According to r²SCAN, MgCdSn2P2As2 in #1 has a volume of 26.6 Å³/atom.